DFT results

crystal	symmetry	system	method	remark	result
Mg₂GeO₄ (magnesium orthogermanate)	Imma	+2% axial strain along [001] at fixed cross-section	PET-OMat-S (machine-learned potential)	-	E(ε) − E(0) 2.731 meV per atom; uniaxial stress (tension positive) 4.015 GPa
LaCO₃F	P-62m	strained +3.6% in shear between [0001] and [11-20]	PET-MAD-S 1.6 (machine-learned potential)	-	E(ε) − E(0) 1.721 meV per atom; shear stress τ 1.255 GPa
InAl2N3	P-3m1	+3% uniaxial strain along [1-100], other dimensions held	rMS-RPBEl	-	E(ε) − E(0) 11.07 meV per atom; uniaxial stress (tension positive) 12.10 GPa
Ga₂SeS	P3m1	uniaxial strain ε = +0.5% along [1-100]	r2SCAN+D3(BJ)	-	E(ε) − E(0) 0.184 meV per atom; uniaxial stress (tension positive) 0.511 GPa
GaAl₃BAs₅	R3m	biaxial ε∥ = -1.5%, (0001) plane	DFT-PBEsol	-	E(ε) − E(0) 4.943 meV per atom; average in-plane stress (tensile positive) -2.574 GPa
orthorhombic perovskite yttrium indium oxide	-	+3% biaxial strain parallel to (001), zero out-of-plane strain	CHGNet 0.3.0+D3(BJ) (machine-learned potential)	-	E(ε) − E(0) 20.91 meV per atom; average in-plane stress (tensile positive) 7.931 GPa
3R-tungsten disulfide	R3m	uniaxial strain ε = +2.4% along [11-20]	rev-vdW-DF2	-	E(ε) − E(0) 6.552 meV per atom; uniaxial stress (tension positive) 4.944 GPa
BaMg₅P₄	P-3m1	uniaxial strain ε = +1.5% along [1-100]	MACE-MPA-0 (machine-learned potential)	-	E(ε) − E(0) 0.645 meV per atom; uniaxial stress (tension positive) 0.631 GPa
Au₂AgIn₂Sn	P-4m2	biaxial ε∥ = -0.75%, (001) plane	DFT-PBEsol	doubtful	E(ε) − E(0) 0.261 meV per atom
CsKNaSb	P-3m1	uniaxial strain ε = -4.5% along [11-20]	PET-OMat-S (machine-learned potential)	-	E(ε) − E(0) 5.780 meV per atom; uniaxial stress (tension positive) -0.970 GPa
Y₂ScInN₄	P4/mmm	biaxial ε∥ = -1.5%, (001) plane	BEEF-vdW	-	E(ε) − E(0) 6.819 meV per atom; average in-plane stress (tensile positive) -5.371 GPa
ZnSiPSb	Cc	+1.5% biaxial strain parallel to (001), zero out-of-plane strain	DFT-PBEsol	-	E(ε) − E(0) 4.905 meV per atom; average in-plane stress (tensile positive) 2.256 GPa
HgZn₅S₄Te₂	R3	strained +1.5% in shear between [11-20] and [0001]	DFT-PBEsol	-	E(ε) − E(0) 0.346 meV per atom; shear stress τ 0.322 GPa
MgCdZnO₃	P3m1	biaxial ε∥ = -1%, (0001) plane	PET-MAD-S 1.6 (machine-learned potential)	-	E(ε) − E(0) 1.604 meV per atom; average in-plane stress (tensile positive) -1.996 GPa
BaCu₂HfS₄	I222	uniaxial strain ε = +1.2% along [100]	DFT-PBEsol	-	E(ε) − E(0) 0.687 meV per atom; uniaxial stress (tension positive) 0.812 GPa
GeSiC₂	R3m	uniaxial strain ε = -1% along [0001]	SOGGA11	-	E(ε) − E(0) 1.711 meV per atom; uniaxial stress (tension positive) -4.680 GPa
massicot (lead(II) oxide)	-	biaxial ε∥ = +0.5%, (100) plane	r2SCAN+rVV10	-	E(ε) − E(0) 0.317 meV per atom; average in-plane stress (tensile positive) 0.537 GPa
Hg₂MgZn₃S₆	Cm	strained +2.25% in shear between [001] and [010]	PET-OMat-S (machine-learned potential)	-	E(ε) − E(0) 0.768 meV per atom; shear stress τ 0.483 GPa
CdS	R3m	+1.5% biaxial strain in the (0001) plane	Stillinger-Weber (force field)	-	E(ε) − E(0) 4.639 meV per atom; average in-plane stress (tensile positive) 1.974 GPa
LiThNSe	R-3m	strained +6.75% in shear between [11-20] and [1-100]	MACE-MPA-0+D3(BJ) (machine-learned potential)	-	E(ε) − E(0) 11.85 meV per atom; shear stress τ 2.978 GPa
ZnAl₄As₄S	R3m	biaxial ε∥ = +1.6%, (0001) plane	DFT-PBEsol	-	E(ε) − E(0) 5.319 meV per atom; average in-plane stress (tensile positive) 2.349 GPa
Ag2GeS3	Cc	+1% biaxial strain in the (010) plane, other dimensions held	DFT (r2SCAN)	-	E(ε) − E(0) 1.559 meV per atom; average in-plane stress (tensile positive) 1.110 GPa
Sn₄Se₃Te	R-3m	+1.5% biaxial strain parallel to (0001), zero out-of-plane strain	HISS	-	E(ε) − E(0) 4.173 meV per atom; average in-plane stress (tensile positive) 1.494 GPa
SrRu₂O₆	P-31m	-4.5% biaxial strain parallel to (0001), zero out-of-plane strain	DFT (r2SCAN)	-	E(ε) − E(0) 65.11 meV per atom; average in-plane stress (tensile positive) -18.23 GPa